First-principles data

Sr$_{8}$Sb$_{5}$At (I$\bar{4}$, #82)
functional: r2SCAN+rVV10
electrons per atom (filled shells, Sb 5s): 1.8
band centre from the valence band top (filled shells, Sb 5s): -8.09 eV
electrons per atom (filled shells, Sb 5p): 5.0
band centre from the valence band top (filled shells, Sb 5p): -1.21 eV
electrons per atom (filled shells, At 6p): 5.6
band centre from the valence band top (filled shells, At 6p): -4.39 eV

TlBaSBr (R3m, #160)
functional: r2SCAN+rVV10
electrons per atom (filled shells, Tl 6s): 1.9
band centre from the valence band top (filled shells, Tl 6s): -3.83 eV
electrons per atom (filled shells, Tl 6p): 0.9
electrons per atom (filled shells, Ba 5p): 6.0
band centre from the valence band top (filled shells, Ba 5p): -11.97 eV
electrons per atom (filled shells, S 3p): 5.1

Ti2V4C3P3 (C2/c)
functional: r2SCAN
electrons per atom (filled shells, Ti 3d): 2.9
band centre from the Fermi level (filled shells, Ti 3d): -3.15 eV
electrons per atom (filled shells, V 3d): 3.9
band centre from the Fermi level (filled shells, V 3d): -2.95 eV
electrons per atom (filled shells, C 2p): 3.3
band centre from the Fermi level (filled shells, C 2p): -4.19 eV

Na$_{7}$O$_{2}$At$_{3}$ (I4/mmm, #139)
functional: r2SCAN
electrons per atom (filled shells, O 2p): 5.4
band centre from the valence band top (filled shells, O 2p): -0.25 eV
electrons per atom (filled shells, At 6p): 5.6
band centre from the valence band top (filled shells, At 6p): -2.40 eV